Computed values

compound  space group  system  functional  remark  result  observed
A15 Nb3Pt  Pm-3n  Pb substituting for Nb, 8.33% Pb  DFT-PBEsol  -  N(E) within ~0.4 eV of EF 0.880 states/eV per atom  -
Nb₅Pd₄Au  No. 123  (1 1 0) slab, 5.9 Å thick layer  DFT (r2SCAN)  -  computed bandgap 0.00 eV  -
Fe₇GaAl₄  No. 164  -  PBEsol+DMFT  -  largest local d moment surviving at long times in the paramagnet 1.346 Bohr magnetons; largest equal-time local magnetic moment of any d shell 2.110 Bohr magnetons  -
Cu₃Ge  No. 139  -  DFT (LDA)  doubtful: it includes the strain energy of another functional's geometry  ΔEf 0.00 eV atom⁻¹  -
AgCu5P  P4/mmm  neutral Cu-on-P antisite, 28-atom cell, from the pure elements  DFT (r2SCAN)  -  formation enthalpy 1.41 eV  -
geikielite (MgTiO3)  R-3  -  r2SCAN0  -  computed widest gap in the density of states around EF 6.494 eV; computed energy separation between the highest filled and lowest empty states 6.494 eV  band gap = 3.7 eV (298 K)
RuRh  No. 164  (101̄1) slab, 9.0 Å thick layer  hybrid DFT (HSE06)  -  computed bandgap 0.00 eV  -
CsNaPo  No. 129  (1 0 0) slab, 5.4 Å thick layer  hybrid DFT (HSE06)  -  electron affinity (EA) 1.36 eV  -